First-principles data

bare Pt(111) slab, surface Pt atom (bonded to 9 Pt, and to Cl of the adsorbate; level with the adsorbate-free surface's top heavy atom; one of 6 alike) beside reacted Cl2 (split into 2 × Cl (on Pt)), surface coverage 0.94 nm⁻² by PBEsol ΔSCF on r2SCAN+rVV10 geometries (remark: other products may be lower) => BE(Pt 4f7/2) relative to the Fermi edge with single-line experimental calibration 70.93 eV, Pt 4f7/2 chemical shift referenced to the substrate's own Pt 4f7/2 line -0.13 eV